Computed values

Q: What does DFT-PBE give for MAX-phase GaTa2C (uniaxially strained by +1% along [0001])?
A: The density of states within about 0.2 eV of the Fermi level is 0.390 states/eV per atom, the energy relative to the unstrained cell is 0.776 meV/atom and the uniaxial stress, positive in tension is 2.026 GPa.

Task: estimate the DFT-PBEsol result for Pt3PdSiGe3 (Pm) ((001)-plane biaxial strain: -0.5%).
Answer: density of states within about 0.2 eV of the Fermi level 0.277 states/eV per atom, energy relative to the unstrained cell 0.663 meV/atom and mean in-plane stress, positive in tension -1.146 GPa

Q: What does DFT (LDA) give for Re2NbTa (C2/m)?
A: The density of states within about 0.2 eV of the Fermi level is 0.584 states/eV per atom and the mean Fermi velocity is 6.135 10⁵ m/s.

Q: What does vdW-DF-C09 give for AlTi5SiC3 (R3m) (constrained to the Hf5AlSiC3 lattice)?
A: The density of states within about 0.2 eV of the Fermi level is 0.398 states/eV per atom.

Q: What does r2SCAN+D3(BJ) give for MgSn2CdO4 (Pmm2) (under an applied pressure of 6 GPa)?
A: The density of states within about 0.2 eV of the Fermi level is 0.100 states/eV per atom.

Task: estimate the DFT (r2SCAN) result for HfNbCN (R3m) (+3% uniaxial strain along [1-100]).
Answer: density of states within about 0.2 eV of the Fermi level 0.332 states/eV per atom, mean Fermi velocity 6.613 10⁵ m/s, energy relative to the unstrained cell 13.73 meV/atom and uniaxial stress, positive in tension 12.82 GPa

Task: estimate the DFT (r2SCAN) result for AgCa (Cmcm) (under biaxial strain of +1% in the (001) plane, other dimensions fixed).
Answer: density of states within about 0.2 eV of the Fermi level 0.564 states/eV per atom, mean Fermi velocity 5.843 10⁵ m/s, energy relative to the unstrained cell 1.187 meV/atom and mean in-plane stress, positive in tension 0.782 GPa

Task: estimate the DFT (r2SCAN) result for hexagonal hafnium diboride (uniaxially strained by +1.5% along [0001]).
Answer: density of states within about 0.2 eV of the Fermi level 0.090 states/eV per atom, energy relative to the unstrained cell 2.489 meV/atom and uniaxial stress, positive in tension 6.109 GPa

Task: estimate the DFT-PBEsol result for CdLaLiP2 (Pmmm) (remark: doubtful).
Answer: density of states within about 0.2 eV of the Fermi level 0.251 states/eV per atom

Task: estimate the DFT (r2SCAN) result for NbCrN2 (P4/mmm).
Answer: density of states within about 0.2 eV of the Fermi level 0.466 states/eV per atom, mean Fermi velocity 5.706 10⁵ m/s, spin polarisation near the Fermi level 18.45 % and largest spin moment on one atom 3.062 μB

Task: estimate the DFT-PBEsol result for Sn2NiPdAg4 (Pm) ((001)-plane biaxial strain: +2%).
Answer: density of states within about 0.2 eV of the Fermi level 0.405 states/eV per atom, energy relative to the unstrained cell 4.158 meV/atom and mean in-plane stress, positive in tension 2.846 GPa

Q: What does MS2 give for D019 SnV3 (P63/mmc) (under an applied pressure of 2 GPa)?
A: The density of states within about 0.2 eV of the Fermi level is 1.102 states/eV per atom.

Q: What does TPSS give for W3Nb2C2N3 (Pm) ((010)-plane biaxial strain: +2%)?
A: The density of states within about 0.2 eV of the Fermi level is 0.165 states/eV per atom.

Task: estimate the DFT-PBE result for Pd2YSi2 (I4/mmm).
Answer: density of states within about 0.2 eV of the Fermi level 0.492 states/eV per atom, shear modulus (Hill average) 53.62 GPa, Young's modulus (Hill average) 141.7 GPa, elastic constant C11 196.1 GPa, elastic constant C12 69.63 GPa and elastic constant C13 113.9 GPa

Q: What does DFT-PBE give for Ta2S5 (P2/m)?
A: The density of states within about 0.2 eV of the Fermi level is 0.530 states/eV per atom and the energy relative to the C2/m structure is 60.34 meV/atom.

Task: estimate the DFT-PBE result for Ta2Ru2IrCo3 (C2/m).
Answer: density of states within about 0.2 eV of the Fermi level 0.956 states/eV per atom

Q: What does DFT (r2SCAN) give for SrIn3 (P63/mmc)?
A: The density of states within about 0.2 eV of the Fermi level is 0.545 states/eV per atom.

Task: estimate the DFT-PBE result for tin monocarbide (SnC) (Fm-3m).
Answer: density of states within about 0.2 eV of the Fermi level 0.494 states/eV per atom, mean Fermi velocity 6.567 10⁵ m/s, shear modulus (Hill average) 86.11 GPa, Young's modulus (Hill average) 207.8 GPa, elastic constant C11 212.5 GPa and elastic constant C12 70.77 GPa

Q: What does DFT-PBEsol give for PtNi4Fe3 (I4/mmm)?
A: The density of states within about 0.2 eV of the Fermi level is 0.739 states/eV per atom, the spin polarisation near the Fermi level is -50.05 % and the largest spin moment on one atom is 2.853 μB.

Task: estimate the DFT-PBEsol result for AgCoSi2 (Pmn21).
Answer: density of states within about 0.2 eV of the Fermi level 0.387 states/eV per atom

Task: estimate the DFT-PBEsol result for Hg2STe (R-3m).
Answer: density of states within about 0.2 eV of the Fermi level 0.527 states/eV per atom and mean Fermi velocity 6.069 10⁵ m/s

Task: estimate the PBE+D3(BJ) result for yttrium tritelluride (YTe3) (Cmcm) (+4.5% shear, axes [010] and [001]).
Answer: density of states within about 0.2 eV of the Fermi level 0.241 states/eV per atom, energy relative to the unstrained cell 3.485 meV/atom and shear stress 0.843 GPa

Task: estimate the DFT (LDA) result for ThCr2Si2-type Ru2BaAs2.
Answer: density of states within about 0.2 eV of the Fermi level 0.334 states/eV per atom

Task: estimate the GFN1-xTB (tight binding) result for MoNbS2Se2 (P-6m2).
Answer: density of states within about 0.2 eV of the Fermi level 0.856 states/eV per atom